Simulation summary

Compound & Space group & System & Method & Remark & Result & experiment \\
\hline
CrB3 & R-3m & - & DFT (r2SCAN) & - & bulk modulus B$_{0}$ 294 GPa & - \\
CuTaO$_{3}$ & R$\bar{3}$c & - & r²SCAN+U & - & mass per unit volume 8.78 g/cc & - \\
CaCd$_{2}$(O$_{2}$)$_{3}$ & Pbca & - & r²SCAN0 & - & magnetization M 0.00 μ_B/atom & - \\
TaSbO5 & F-43m & temperature: 300 & Boltzmann equation in PET-MAD, on a structure that the potential relaxed and DFT didn't & - & MLIP-BTE ⟨κ$_{lat}$⟩ at 300 K 8.05 W/m·K; BTE-calculated κ$_{latt}$ in the direction of easiest heat flow at 300 K (ML interatomic potential) 8.05 W/m·K; lattice contribution to the thermal conductivity at 300 K, minimized over direction (Boltzmann equation, ML interatomic potential) 8.05 W/m·K; MLIP-based Boltzmann-transport lattice thermal conductivity anisotropy (highest/lowest direction) at 300 K 1.00; directionally averaged lattice thermal conductivity κ$_{L}$ of the isotopically pure crystal at 300 K from the phonon BTE with an ML potential 8.06 W/m·K; mode-averaged relative phonon linewidth ⟨Γ/ω⟩ (MLFF + BTE, 300 K) 1.90 % & - \\
K$_{2}$Na$_{2}$InAl$_{3}$Bi$_{4}$Sb$_{12}$ & Pm & temperature: 300 & derived from AMSET without the carriers' screening of phonons (r²SCAN's bands fitted to HSE06's, with spin-orbit coupling), and from the phonons' Boltzmann equation (r²SCAN+rVV10) & - & maximum n-type thermoelectric figure of merit at 600 K (κ$_{L}$ scaled from 300 K) 1.69 & - \\
Cs$_{2}$SiTe$_{3}$ & C2/m & - & r²SCAN+rVV10 & - & volume per atom 43.7 Å³ per atom & - \\
MgZrO$_{3}$ & R$\bar{3}$ & temperature: 300 & Boltzmann equation in PET-MAD, on a structure that the potential relaxed and DFT didn't & - & off-diagonal fraction κ$_{OD}$/κ$_{L}$ at 300 K (phonon Boltzmann transport, MLFF) 5.75 %; MLIP-BTE ratio of four-phonon to total scattering for heat-conducting modes at T = 300 K 4.5 %; cutoff MFP giving half of the total lattice thermal conductivity at 300 K by the BTE with a machine-learned force field 42.3 nm; lattice contribution to the a-axis thermal conductivity at 300 K (MLFF + BTE) 8.59 W/m·K; lattice thermal conductivity along the b axis at 300 K from the Boltzmann transport equation with a machine-learning potential 8.59 W/m·K; κ$_{L}$ along c at 300 K (MLIP-BTE) 8.85 W/m·K & - \\
V$_{2}$MoH (110) surface & I$\bar{4}$m2 & - & DFT (r2SCAN) & - & specific surface energy 2.75 J/m2 & - \\
ZnNiO$_{2}$ & R$\bar{3}$m & - & r²SCAN+U & - & heat of formation -1.41 eV per atom & - \\
CH$_{2}$O$_{2}$F$_{2}$·HF & P$\bar{1}$ & - & HSE06+D3 & relaxed again to an a axis 8% longer than its try's & ω of the strongest Raman line (ω > 50 cm⁻¹, HSE06) 3251 1/cm; Raman scattering efficiency of the strongest peak above 50 cm⁻¹ (HSE06) 45.3 10⁻⁹ per cm and steradian; sum of HSE06 scattering efficiencies of all Raman peaks above 50 cm⁻¹ excluding longitudinal optical phonons 109.4 10⁻⁹ per cm and steradian; fraction of the total integrated Raman intensity in the strongest peak (HSE06) 41 %; highest zone-centre vibrational wavenumber from HSE06, excluding the LO shift 3496 1/cm & - \\
BP3O6N2 & P1 & (11-2) surface & DFT (r2SCAN) & may be polar & specific surface energy 2.03 J/m2 & - \\
YSb3Se6 & Pm & - & r²SCAN with the gap of HSE06, with independent particles & - & largest principal refractive index at 1310 nm 3.87 & - \\
HfPo$_{2}$O$_{6}$ & Immm & - & hybrid DFT (HSE06) & - & volume per atom 12.4 Å³ per atom & - \\
CdCl$_2$PtTe$_2$ & P-3m1, No. 164 & - & r²SCAN+rVV10, without spin-orbit coupling, averaged at 300 K & - & avg. m$_{h}$* 1.18 m0 & - \\
Ge2Se3 & R-3m & - & r²SCAN, for the best-conducting or the mean polarisation & above a zero of ε1 at 1.31 eV that is too damped to count & lowest plasmon resonance energy (max-conductivity or avg. polarization) 18.69 eV & - \\
CoFe$_{3}$(PO$_{4}$)$_{4}$ & Pm & - & r²SCAN+U & - & heat of formation -2.12 eV per atom & - \\
Ca$_{2}$Pt$_{3}$O$_{8}$ & R$\bar{3}$m & temperature: 300 & Boltzmann equation in PET-MAD, on a structure that the potential relaxed and DFT didn't & - & off-diagonal fraction κ$_{OD}$/κ$_{L}$ at 300 K (phonon Boltzmann transport, MLFF) 1.15 %; MLIP-BTE ratio of four-phonon to total scattering for heat-conducting modes at T = 300 K 3.2 %; cutoff MFP giving half of the total lattice thermal conductivity at 300 K by the BTE with a machine-learned force field 100.4 nm; lattice contribution to the a-axis thermal conductivity at 300 K (MLFF + BTE) 26.01 W/m·K; lattice thermal conductivity along the b axis at 300 K from the Boltzmann transport equation with a machine-learning potential 26.01 W/m·K; κ$_{L}$ along c at 300 K (MLIP-BTE) 13.48 W/m·K & - \\
Cs$_{4}$HgGa$_{12}$Sb$_{6}$P$_{4}$ & I$\bar{4}$3m & - & hybrid DFT (HSE06) & - & magnetization M 0.00 μ_B/atom & - \\
GeO2 & I4/m & no spin & r²SCAN+U & - & shear modulus of elasticity 61.6 GPa; elastic modulus (E) 162 GPa & GeO2 (amorphous): Young's modulus = 43 GPa; GeO2 (amorphous, vitreous): shear modulus = 18.1 GPa (298 K) \\
Ca$_{2}$AuP (111) surface & Fm$\bar{3}$m & - & DFT (r2SCAN) & may be polar & specific surface energy 0.80 J/m2 & - \\
CsRb$_{2}$VTe$_{4}$ & P2$_{1}$2$_{1}$2$_{1}$ & - & r²SCAN+rVV10 & - & heat of formation -0.95 eV per atom & - \\
MgSn3Sb3As & P4mm & - & DFT (r2SCAN) & - & volume per atom 28.6 Å³ per atom & - \\
MgPd4Al3 & I4/mmm & - & DFT (r2SCAN) & - & second-largest principal plasma energy ħω_p as a fraction of the largest 1; total solar absorptance of a smooth, flat surface 24 %; visible light transmittance of a film 10 nm thick 68 %; localized surface plasmon resonance quality factor −ε$_{1}$/ε$_{2}$ at 800 nm 7.41; optical reflectance for 800 nm light 95 %; ΔR between polarizations at 800 nm 0 points & - \\
NaSiAsTe & Pca2$_{1}$ & - & DFT (r2SCAN) & - & heat of formation -0.49 eV per atom & - \\